Calculated properties

crystal  symmetry  case  theory  result
MgSb2O4  P42/mbc  (110) surface  r2SCAN meta-GGA  ionization energy 6.26 eV
tetragonal Co2Pt2N  I4/mmm  -  r2SCAN meta-GGA  net magnetic moment 0.79 μB/atom